Computed values

compound & space group & system & functional & formation energy [eV] \\
\hline
IrMo$_5$V$_6$ & Immm & neutral iridium-on-molybdenum antisite defect ($\mathrm{Ir_{Mo}}$) (site 2 of 3), 24-atom cell, μ$_i$ = μ$_i$(pure element) & MACE-MPA-0 (machine-learned potential) & -0.9 \\